{"formula": "cubic perovskite barium zirconate", "xc": "PBEsol", "highest zone-centre mode frequency (LO/TO splitting included) [cm^-1]": 691}
{"formula": "NaCl-type ytterbium telluride", "xc": "OFR2", "remark": "the same as without the splitting, since it is a metal in OFR2", "highest zone-centre mode frequency (LO/TO splitting included) [cm^-1]": 125, "measured": "zone-centre LO phonon 145 cm⁻¹ (IR)"}
{"formula": "sodium iridate", "sg": "C2/m", "xc": "AM05", "remark": "the same as without the splitting, since it is a metal in AM05", "highest zone-centre mode frequency (LO/TO splitting included) [cm^-1]": 542}
{"formula": "spinel cadmium chromite", "xc": "LDA", "highest zone-centre mode frequency (LO/TO splitting included) [cm^-1]": 682}
{"formula": "anti-ReO3 copper nitride", "xc": "r2SCAN+rVV10", "highest zone-centre mode frequency (LO/TO splitting included) [cm^-1]": 689, "LO phonon frequency at Γ [cm^-1]": 689}
{"formula": "brucite magnesium hydroxide", "xc": "r2SCAN+D3", "highest zone-centre mode frequency (LO/TO splitting included) [cm^-1]": 3860}
{"formula": "beta-manganese sulfide", "xc": "PBEsol+U, on the crystal relaxed again in that", "highest zone-centre mode frequency (LO/TO splitting included) [cm^-1]": 338, "LO phonon frequency at Γ [cm^-1]": 338}
{"formula": "monoclinic perovskite bismuth manganite", "sg": "C2/c", "xc": "PBEsol", "remark": "the same as without the splitting, since it is a metal in PBEsol", "highest zone-centre mode frequency (LO/TO splitting included) [cm^-1]": 527}
{"formula": "chalcopyrite copper gallium sulfide", "sg": "I4̄2d", "xc": "revPBE", "highest zone-centre mode frequency (LO/TO splitting included) [cm^-1]": 357}
{"formula": "orthorhombic aluminum tungstate", "xc": "HSE06+D3", "remark": "D3 may have made this false", "highest zone-centre mode frequency (LO/TO splitting included) [cm^-1]": 1091}
{"formula": "scheelite-type CaMoO4", "sg": "I41/a", "xc": "PBE", "highest zone-centre mode frequency (LO/TO splitting included) [cm^-1]": 883}
{"formula": "scheelite-type barium molybdate", "xc": "r2SCAN", "highest zone-centre mode frequency (LO/TO splitting included) [cm^-1]": 912}